First-principles data

K substituting for Sr in Sr2Ca3LaTe6 (C2/m) (1 in 6) was studied in DFT-PBEsol, where its substitution energy E_sub equals 0.90 eV.
Within DFT (r2SCAN), Hf substituting for Nb in L12 NbRu3 (Pm-3m) (1 in 8) is found to have a substitution energy E_sub of -0.21 eV.
A Ru_Pd center in TiPdGe (P31m, No. 157) (1 in 9) was studied in DFT (r2SCAN), where its substitution energy E_sub equals 0.22 eV.
Within DFT-PBEsol, a P_N center (next to 6 Zr) in ordered Hf₀.₂₅Zr₀.₇₅N (P4/mmm, No. 123) (1 in 16) is found to have a substitution energy E_sub of 3.44 eV.
An Al_Zn center in SrMgZn (P6̄m2, No. 187) (1 in 12) was studied in DFT-PBEsol, where its substitution energy E_sub equals 0.06 eV.
An Al_Zn center (site 2 of 2) in La₄Zn₃Si₅ (P6̄m2, No. 187) (1 in 9) was studied in DFT-PBEsol (remark: doubtful), where its substitution energy E_sub equals -0.13 eV.
A Te_S center (site 1 of 3) in wurtzstannite Cu₂ZnSnS₄ (1 in 16) was studied in DFT (LDA) (remark: doubtful: it includes the strain energy of another functional's geometry), where its substitution energy E_sub equals 1.24 eV.
Within hybrid DFT (HSE06), a S_O center (next to 1 Mg and 3 Ti) in karrooite (MgTi₂O₅) (1 in 30) is found to have a substitution energy E_sub of 4.79 eV.
Within optB88-vdW, a W_Sc center in ScNiZn₄ (Pmma, No. 51) (1 in 4) (remark: doubtful: it includes the strain energy of another functional's geometry) is found to have a substitution energy E_sub of 3.06 eV.
Within rVV10, a P_Se center (site 1 of 8) in Ta₂WMoSe₈ (P3m1, No. 156) (1 in 24) is found to have a substitution energy E_sub of 1.20 eV.
A Pt_Ni center in IrNi (R3̄m, No. 166) (1 in 16) was studied in DFT (r2SCAN), where its substitution energy E_sub equals 0.08 eV.
Within MS0, W substituting for Mo in Ti2MoPd (P4/mmm) (1 in 8) (remark: doubtful: it includes the strain energy of another functional's geometry) is found to have a substitution energy E_sub of 0.28 eV.
Within DFT (r2SCAN), a Be_Zn center in ilmenite-type ZnSnO₃ (1 in 8) is found to have a substitution energy E_sub of -1.24 eV.
Within vdW-DF-C09, a Cl_S center (site 1 of 3) in wurtz-stannite Ag₂CdSiS₄ (1 in 16) (remark: doubtful: it includes the strain energy of another functional's geometry) is found to have a substitution energy E_sub of 1.28 eV.
Within DFT-PBEsol, a Ta_Ti center in Pb₂ZrTiO₆ (R3m, No. 160) (1 in 4) is found to have a substitution energy E_sub of 1.14 eV.
Within hybrid DFT (HSE06), Zn substituting for Ta in θ-TaN (P-6m2) (1 in 18) is found to have a substitution energy E_sub of 4.86 eV.